{"compound": "Mo(PF3)4* fragmentation step giving Mo(PF3)3* + PF3* on an Mo(110) slab", "method": "RPBE//rev-vdW-DF2", "remark": "an earlier saddle may be higher", "reaction barrier measured from the adsorbed reactant [eV]": 0.26}
{"compound": "reaction Ru(chd)(CO)3* → Ru(CO)3* + chd* on Ru(0001) precovered with 7.5 H per nm²", "system": "1.59 nm² cell, chd: 1,3-cyclohexadiene", "method": "optB88-vdW//rev-vdW-DF2", "remark": "the same calculation in rev-vdW-DF2 missed its lab check on clean surfaces' barriers; DFT didn't follow the whole path", "reaction barrier measured from the adsorbed reactant [eV]": 1.55, "apparent activation energy relative to the gas-phase reactant [eV]": -1.68}